hexagonal Ti$_4$AlGeC$_2$ in P-6m2
functional: r²SCAN
density of states within about 0.2 eV of the Fermi level: 0.374 states/eV per atom

tetragonal GaPdMn$_2$N in P4/mmm
functional: optB88-vdW+SOC
remark: not the ground state
density of states within about 0.2 eV of the Fermi level: 0.619 states/eV per atom
largest spin moment on one atom: 2.094 μB
largest orbital moment on one atom, in size: 0.034 μB

cubic La$_6$Al$_2$NO in Fm-3m, biaxially strained by -1% in the (110) plane
functional: M11-L
remark: doubtful
density of states within about 0.2 eV of the Fermi level: 0.473 states/eV per atom

Ca2LiAuIn4 in Amm2, on the lattice of Sr2LiAuIn4
functional: HSE06
density of states within about 0.2 eV of the Fermi level: 0.298 states/eV per atom

trigonal PbGe$_3$C$_2$ in P3m1, biaxially strained by -2.25% in the (11-20) plane
functional: r²SCAN+D3(BJ)
density of states within about 0.2 eV of the Fermi level: 0.108 states/eV per atom

Ti4C2SnPb in P2/m
functional: HSE06
density of states within about 0.2 eV of the Fermi level: 0.457 states/eV per atom

1T-TiSe2 in P-3m1, +0.75% uniaxial strain along [11-20]
functional: LDA
density of states within about 0.2 eV of the Fermi level: 0.324 states/eV per atom
mean Fermi velocity: 4.071 10⁵ m/s
energy relative to the unstrained cell: 0.380 meV/atom
uniaxial stress, positive in tension: 0.836 GPa

monoclinic CoNi$_4$Cu$_3$ in P2/m, biaxially strained by +1% in the (001) plane
functional: HISS
remark: doubtful: the run may have ended in a false, metastable or unconverged electronic or spin state
density of states within about 0.2 eV of the Fermi level: 0.248 states/eV per atom
spin polarisation near the Fermi level: -17.22 %
largest spin moment on one atom: 2.315 μB
energy relative to the unstrained cell: 1.922 meV/atom

hexagonal U$_2$Nb in P6/mmm
functional: optB88-vdW
density of states within about 0.2 eV of the Fermi level: 1.610 states/eV per atom
mean Fermi velocity: 2.214 10⁵ m/s

hexagonal Ti$_6$PtAl$_2$ in P-62m, in the Hf$_6$PtAl$_2$ lattice
functional: LAK
density of states within about 0.2 eV of the Fermi level: 1.049 states/eV per atom

orthorhombic Sr$_2$Co$_3$O$_5$ in Cmmm
functional: LDA
density of states within about 0.2 eV of the Fermi level: 0.932 states/eV per atom
spin polarisation near the Fermi level: -71.34 %
largest spin moment on one atom: 1.914 μB

tetragonal Co$_2$Ni$_2$GeSi in P4mm, in the Pt$_2$Ni$_2$GeSi lattice
functional: LDA
density of states within about 0.2 eV of the Fermi level: 1.424 states/eV per atom
spin polarisation near the Fermi level: -65.00 %
largest spin moment on one atom: 0.695 μB

tetragonal FeCu$_3$ in I4/mmm
functional: LDA+SOC
density of states within about 0.2 eV of the Fermi level: 0.925 states/eV per atom
largest spin moment on one atom: 2.556 μB
largest orbital moment on one atom, in size: 0.074 μB

orthorhombic La$_3$Pt$_2$Ge$_2$ in Immm
functional: vdW-DF-cx
density of states within about 0.2 eV of the Fermi level: 0.811 states/eV per atom

TiCuB in P-3m1
functional: AM05
density of states within about 0.2 eV of the Fermi level: 0.495 states/eV per atom

tetragonal MgCuSTe in P4/mmm, external pressure of 1.5 GPa
functional: HSE06
density of states within about 0.2 eV of the Fermi level: 0.290 states/eV per atom
mean Fermi velocity: 6.421 10⁵ m/s

tetragonal CaMgZnSi$_2$ in I-4m2, in the CaAgZnSi$_2$ lattice
functional: LDA
density of states within about 0.2 eV of the Fermi level: 0.318 states/eV per atom

tetragonal Sc$_3$Ni$_2$Ag in P4/mmm, in the Sc$_3$Pd$_2$Ag lattice
functional: mBEEF
density of states within about 0.2 eV of the Fermi level: 0.746 states/eV per atom

tetragonal Rh$_3$IrAl$_4$ in P4/mmm, external pressure of 2.5 GPa
functional: HSE06
density of states within about 0.2 eV of the Fermi level: 0.158 states/eV per atom

monoclinic Fe$_2$Pd$_3$Ni in C2/m
functional: AM05
density of states within about 0.2 eV of the Fermi level: 0.940 states/eV per atom
spin polarisation near the Fermi level: -69.75 %
largest spin moment on one atom: 2.996 μB

orthorhombic Ba$_3$Ni$_2$O$_5$ in Cmmm, in the Sr$_3$Ni$_2$O$_5$ lattice
functional: BEEF-vdW
density of states within about 0.2 eV of the Fermi level: 0.626 states/eV per atom
spin polarisation near the Fermi level: -23.12 %
largest spin moment on one atom: 0.152 μB

cubic MoMnFeZn in F-43m
functional: PBEsol+SOC
density of states within about 0.2 eV of the Fermi level: 0.944 states/eV per atom
largest spin moment on one atom: 0.728 μB
largest orbital moment on one atom, in size: 0.023 μB

tetragonal La$_2$Ir$_3$InSi$_4$ in P-4m2, external pressure of 1.5 GPa
functional: HSE06
remark: doubtful
density of states within about 0.2 eV of the Fermi level: 0.382 states/eV per atom

monoclinic NiFe$_2$Se$_4$ in C2/m, (001) biaxial strain, ε$_∥$ = -2.25%, ε$_⊥$ = 0
functional: PBEsol
density of states within about 0.2 eV of the Fermi level: 0.715 states/eV per atom
spin polarisation near the Fermi level: 12.45 %
largest spin moment on one atom: 0.609 μB
energy relative to the unstrained cell: 13.06 meV/atom
mean in-plane stress, positive in tension: -6.484 GPa

cubic HfBi in P2$_1$3
functional: vdW-DF-cx
density of states within about 0.2 eV of the Fermi level: 0.455 states/eV per atom

tetragonal Lu$_2$WMo in P4mm, in the Sc$_2$WMo lattice
functional: PBEsol
density of states within about 0.2 eV of the Fermi level: 0.757 states/eV per atom
mean Fermi velocity: 3.835 10⁵ m/s

trigonal Fe$_2$Ga$_2$O$_5$ in P-3m1
functional: BEEF-vdW
density of states within about 0.2 eV of the Fermi level: 0.355 states/eV per atom
spin polarisation near the Fermi level: -89.18 %
largest spin moment on one atom: 3.678 μB

rhombohedral Sc$_4$Ir$_2$Zn in R-3m
functional: HSE06
density of states within about 0.2 eV of the Fermi level: 0.522 states/eV per atom

tetragonal HfZr$_2$Ag in P4/mmm, biaxially strained by -2% in the (110) plane
functional: LAK
density of states within about 0.2 eV of the Fermi level: 0.757 states/eV per atom
mean Fermi velocity: 2.913 10⁵ m/s

cubic Pd$_3$In in Pm-3m, biaxially strained by +3.6% in the (110) plane
functional: WC
density of states within about 0.2 eV of the Fermi level: 0.840 states/eV per atom
mean Fermi velocity: 3.432 10⁵ m/s

tetragonal NpRh$_2$Ge$_2$ in I4/mmm, biaxially strained by +1.5% in the (110) plane
functional: AM05
density of states within about 0.2 eV of the Fermi level: 2.119 states/eV per atom
spin polarisation near the Fermi level: 78.83 %
largest spin moment on one atom: 3.757 μB

trigonal MnIr$_3$Al$_2$ in P-3m1, external pressure of 20 GPa
functional: HSE06
density of states within about 0.2 eV of the Fermi level: 0.176 states/eV per atom
spin polarisation near the Fermi level: 45.40 %
largest spin moment on one atom: 3.953 μB